DFT results

At the MACE-MPA-0 (machine-learned potential) level, Ga₂SrBa₂ (P3̄m1, No. 164) shows a volume of 38.6 A^3/atom.

According to r²SCAN+D4, CuLa₃ (P4/mmm, No. 123) has a volume of 30.0 A^3/atom.

At the PET-OMat-S+D3(BJ) (machine-learned potential) level, Sc₂SSe₂ (Immm, No. 71) (+3% (001) biaxial strain) shows a volume of 23.2 A^3/atom.

At the LDA level, YLaP₂ (P4/mmm, No. 123) shows a volume of 23.9 A^3/atom.

At the r²SCAN level, ordered RhCd₀.₅Mg₁.₅ (Cmmm, No. 65) shows a volume of 16.2 A^3/atom.

At the LDA level, Sn₂HgMgP₄ (I4̄, No. 82) shows a volume of 24.6 A^3/atom.

At the r²SCAN level, dizirconium carbide (Zr₂C) (R3̄m, No. 166) (remark: doubtful: two programs disagree under PBEsol) shows a volume of 17.3 A^3/atom.

At the AM05 level, TlLiCs₂Cl₆ (Fm3̄m, No. 225) (+0.5% (001) biaxial strain) shows a volume of 29.0 A^3/atom.